DFT results

Task: estimate the r2SCAN+rVV10 result for the removal of one surface atom as AlF(g) on F/Al(100) with 0.8 F atoms nm⁻² adsorbed on the originally clean surface (1.27 nm² cell) (remark: not checked against measurements; an upper bound).
Answer: removal energy at the easiest site found, with any ligands taken from the surface 2.45 eV